Q: What does DFT (PBEsol) give for Al substituting for Ru at the Σ7 (321)[-111] symmetric tilt grain boundary in CsCl-type RuAl (1.0 solute atoms per nm²) (remark: not checked against measurements)?
A: The segregation energy from the same sort of site in bulk RuAl (negative if bound) (most stable site) is -0.65 eV.